Calculated properties

* I4mm BaSrTi$_2$O$_6$(110) [perovskite (100)]/P6$_3$/mmc CuScO$_2$(11$\bar{2}$0) interface: r2SCAN+rVV10 with HSE06 band edges valence band lineup (film measured from the substrate) -1.43 eV, conduction band lineup (film measured from the substrate) -1.78 eV
* Fm-3m MgS(100) on I41/a CaMoO4(001): r2SCAN+rVV10 work of separation 1.04 J m-2, minimum distance across the interface d$_{min}$ 2.07 angstrom, interfacial dipole shift 0.157 eV
* Fm$\bar{3}$m Ag(111) on top of P2/c InNbO$_4$(010): r2SCAN+rVV10 minimum distance across the interface d$_{min}$ 2.31 angstrom, interfacial dipole shift -0.354 eV
* P4/nmm SnO(001)/F$\bar{4}$3m ZnS(100) interface: r2SCAN+rVV10 with HSE06 band edges valence band lineup (film measured from the substrate) 0.961 eV, conduction band lineup (film measured from the substrate) -2.20 eV
* Pmc21 InGaN2(100) [wurtzite (11-20)] on F-43m AlAs(100): r2SCAN+rVV10 with HSE06 band edges valence band lineup (film measured from the substrate) -0.322 eV, conduction band lineup (film measured from the substrate) -0.707 eV
* I-42d AgGaSe2(101) on I-42d CuInSe2(101): r2SCAN+rVV10 with HSE06 band edges valence band lineup (film measured from the substrate) -0.325 eV, conduction band lineup (film measured from the substrate) 0.322 eV
* corundum-structured Al$_2$O$_3$(0001) with a Sn(100) overlayer: r2SCAN+rVV10 (remark: this method failed a lab check: a work of adhesion's change between two substrates) work of separation 0.670 J m-2, W$_{ad}$ (capped at 2γ_metal) 0.665 J m-2, contact angle 83.1 degrees; vs experimental value: Sn on Al2O3: work of adhesion = 0.204 J/m² (liquid metal, at metal's melting point)
* LaSi$_2$ contact to Cd$_2$SeTe(001): r2SCAN with HSE06 band edges (remark: this method failed a lab check: a barrier's change between two contacts on one III–V crystal; this method failed a lab check: a barrier's change between two nitrides or other such compounds on Si or Ge) Schottky barrier Φ$_n$ -0.453 eV, Schottky barrier Φ$_p$ 1.55 eV
* Cmcm CsCuO(110)/P6$_3$/mmc InGaO$_3$(0001) interface: r2SCAN+rVV10 with HSE06 band edges valence band lineup (film measured from the substrate) 3.20 eV, conduction band lineup (film measured from the substrate) 2.09 eV
* I4$_1$/amd Sn(100)/Cmce BaSiN$_2$(010): r2SCAN+rVV10 with HSE06 band edges (remark: this method failed a lab check: a barrier's change between two metals on one substrate) Schottky barrier Φ$_n$ 3.67 eV, Schottky barrier Φ$_p$ 0.466 eV
* R$\bar{3}$m Bi$_2$Te$_2$Se(0001)/Fm$\bar{3}$m CaF$_2$(111) interface: r2SCAN+rVV10 with HSE06 band edges valence band lineup (film measured from the substrate) 4.31 eV, conduction band lineup (film measured from the substrate) -4.89 eV
* Fm$\bar{3}$m Pt(111) on top of C2/m In$_2$Si$_2$O$_7$(010), coincidence cell 3: r2SCAN+rVV10 (remark: this method failed a lab check: work of separation) work of separation 1.64 J m-2
* SiO$_2$–Au$_3$Mg interface: DFT-r2SCAN (remark: a learned potential made the glass) effective metal work function 3.97 eV, vacuum work function of the electrode cleaved from the insulator 3.88 eV, ideal work of separation with unrelaxed surfaces 0.896 J m-2
* I4$_1$/amd Mg$_2$NF(001)/C2/m Ga$_2$O$_3$(100) interface: r2SCAN+rVV10 with HSE06 band edges valence band lineup (film measured from the substrate) 2.11 eV, conduction band lineup (film measured from the substrate) 1.61 eV
* F$\bar{4}$3m TaRuSb(110)/Fddd Sc$_2$Se$_3$(001) interface: r2SCAN+rVV10 with HSE06 band edges valence band lineup (film measured from the substrate) 0.401 eV, conduction band lineup (film measured from the substrate) 0.398 eV
* I4$_1$/amd ScVO$_4$(100) on top of R$\bar{3}$c In$_5$Cl$_9$(10$\bar{1}$1): r2SCAN+rVV10 work of separation 0.296 J m-2, minimum distance across the interface d$_{min}$ 2.14 angstrom, interfacial dipole shift -0.589 eV